* gaseous Fe(CO)3(SMe2)⁺, doublet, cation of: tricarbonyl(dimethyl sulfide)iron: PBE0-D3(BJ)//ωB97X-D3(BJ) (remark: a ground state's spin is unsure) relative electronic energy of the quartet state (doublet = 0) 0.05 eV
* gaseous MoOBr2⁻, doublet, anion of: dibromooxomolybdenum: r2SCAN-D4//ωB97X-D3(BJ) relative electronic energy of the quartet state (doublet = 0) 0.07 eV
* gaseous Ti(OtBu)2⁻, doublet, anion of: bis(tert-butoxo)titanium: B2GP-PLYP-D3(BJ)//ωB97X-D3(BJ) (remark: spin-contaminated) relative electronic energy of the quartet state (doublet = 0) 0.66 eV
* gaseous Ta(NtBu)H⁻, doublet, anion of: (tert-butylimido)hydridotantalum: B2GP-PLYP-D3(BJ)//ωB97X-D3(BJ) (remark: spin-contaminated) relative electronic energy of the quartet state (doublet = 0) 0.34 eV
* gaseous RuHF3⁺, doublet, cation of: trifluorohydridoruthenium: r2SCAN-D4//ωB97X-D3(BJ) relative electronic energy of the quartet state (doublet = 0) 0.28 eV
* gaseous Mo(C6H6)⁻, doublet, anion of: (benzene)molybdenum: r2SCAN-D4//ωB97X-D3(BJ) relative electronic energy of the quartet state (doublet = 0) 0.19 eV
* gaseous Ru(CO)(CNMe)⁺, doublet, cation of: carbonyl(methyl isocyanide)ruthenium: PBE0-D3(BJ)//ωB97X-D3(BJ) relative electronic energy of the quartet state (doublet = 0) 0.26 eV
* gaseous Fe(CO)4(OH2)⁺, doublet, cation of: aquatetracarbonyliron: r2SCAN-D4//ωB97X-D3(BJ) relative electronic energy of the quartet state (doublet = 0) 1.17 eV
* gaseous IrOF⁻, doublet, anion of: fluorooxoiridium: r2SCAN-D4//ωB97X-D3(BJ) relative electronic energy of the quartet state (doublet = 0) 0.33 eV
* gaseous Mo(CO)(PMe3)⁻, doublet, anion of: carbonyl(trimethylphosphine)molybdenum: r2SCAN-D4//ωB97X-D3(BJ) (remark: a ground state's spin is unsure) relative electronic energy of the quartet state (doublet = 0) 0.02 eV
* gaseous MoCp2Me2⁻, doublet, anion of: bis(cyclopentadienyl)dimethylmolybdenum: PBE0-D3(BJ)//ωB97X-D3(BJ) relative electronic energy of the quartet state (doublet = 0) 0.18 eV
* gaseous FeCl(CO)3, name: tricarbonylchloroiron: PBE0-D3(BJ)//ωB97X-D3(BJ) (remark: a ground state's spin is unsure) relative electronic energy of the quartet state (doublet = 0) 0.00 eV
* gaseous IrOBr⁻, doublet, anion of: bromooxoiridium: PBE0-D3(BJ)//ωB97X-D3(BJ) (remark: a ground state's spin is unsure) relative electronic energy of the quartet state (doublet = 0) 0.05 eV
* gaseous Ru(EtCp)Me⁻, doublet, anion of: (ethylcyclopentadienyl)(methyl)ruthenium: PBE0-D3(BJ)//ωB97X-D3(BJ) (remark: a ground state's spin is unsure) relative electronic energy of the quartet state (doublet = 0) 0.17 eV
* gaseous Rh(iPr-amd)⁺, doublet, cation of: (N,N'-diisopropylacetamidinato)rhodium: ωB97M-V//ωB97X-D3(BJ) relative electronic energy of the quartet state (doublet = 0) 0.48 eV
* gaseous W(OMe)3, name: trimethoxotungsten: PBE0-D3(BJ)//ωB97X-D3(BJ) relative electronic energy of the quartet state (doublet = 0) 0.02 eV